formula  case  method  remark  ¹⁷O quadrupolar coupling constant C_Q [MHz]  asymmetry parameter of the nuclear quadrupole interaction
a-InGaZnO4 (cooling rate 270 K/ps)  O atom (bonded to 1 In, 1 Ga and 1 Zn at 1.81 to 2.07 Å), defect-free, quenched sample 6  r2SCAN  such values missed their lab check; a learned potential made the glass  5.14  0.46